- a-SiBLiO$_x$ (Si:B:Li = 66:25:9): r2SCAN+rVV10 (remark: a learned potential made the glass; the cells have voids) mean Born effective charge (BEC) on boron atoms 2.20 e, mean Born effective charge (BEC) on lithium atoms 1.07 e, mean Born effective charge (BEC) on oxygen atoms -1.60 e, mean Born effective charge (BEC) on silicon atoms 3.23 e
- Hf0.65Lu0.15Al0.12Ta0.08O1.905 glass: r2SCAN (remark: a learned potential made the glass) dielectric constant κ (static) 17.625
- amorphous Hf59Zr35Ba6 oxide: r2SCAN+rVV10 (remark: a learned potential made the glass) density 7.75 g/cm^3
- amorphous Zn47Sn37Ga16 oxide: r2SCAN+rVV10 (remark: a learned potential made the glass) mean Born effective charge (BEC) on gallium atoms 3.02 e, mean Born effective charge (BEC) on oxygen atoms -2.06 e, mean Born effective charge (BEC) on tin atoms 3.97 e, mean Born effective charge (BEC) on zinc atoms 2.20 e
- As48Ga17Se35 glass: r2SCAN+rVV10 (remark: a learned potential made the glass; the alloy has partly unmixed; this method failed its lab check; its conductivities tend to be low) vibrational thermal conductivity at 100 K in the Allen–Feldman model 0.155 W/(m K), vibrational thermal conductivity at 150 K in the Allen–Feldman model 0.167 W/(m K), vibrational thermal conductivity at 200 K in the Allen–Feldman model 0.173 W/(m K), vibrational thermal conductivity at 250 K in the Allen–Feldman model 0.176 W/(m K), vibrational thermal conductivity at 400 K in the Allen–Feldman model 0.179 W/(m K), vibrational thermal conductivity at 500 K in the Allen–Feldman model 0.180 W/(m K)
- Hf0.67Ti0.23Nb0.1O2.05 glass: r2SCAN+rVV10 (remark: a learned potential made the glass; this method failed its lab check; its conductivities tend to be low) vibrational thermal conductivity at 600 K in the Allen–Feldman model 1.02 W/(m K)
- Al0.4O0.6 glass, gadolinium-on-aluminum substitution, mean over sites: HSE06 (remark: this method missed its lab check; a learned potential made the glass; only 1 of 6 sites gave a value) Et − EV, vertical transition -1 → 0 3.03 eV, vertical transition level (-1 → 0), depth below the conduction band minimum 2.49 eV
- a-ZnSnWO$_x$ (Zn:Sn:W = 56:34:10): r2SCAN+rVV10 (remark: a learned potential made the glass) ion-clamped dielectric constant 4.24, static dielectric constant κ 15.8
- Mg0.64Si0.36OxNy glass (N/(N+O) = 0.17): r2SCAN (remark: a learned potential made the glass) per-atom formation energy -2.559 eV per atom
- Al0.55Si0.29Na0.16O1.485 glass: r2SCAN+rVV10 (remark: a learned potential made the glass) harmonic heat capacity at 500 K 1.01 J/g·K, harmonic heat capacity at 600 K 1.07 J/g·K
- Ta0.2857O0.7143 glass, carbon interstitial: HSE06 (remark: this method missed its lab check; a learned potential made the glass; only 2 of 6 sites gave a value) trap level σ over sites (vertical transition +3 → +2, energies from Ev) 0.98 eV, trap level σ over sites (vertical transition 0 → -1, energies from Ev) 0.24 eV
- Si0.55Sr0.24Na0.21O1.445 glass: r2SCAN (remark: a learned potential made the glass) dielectric constant κ (static) 6.692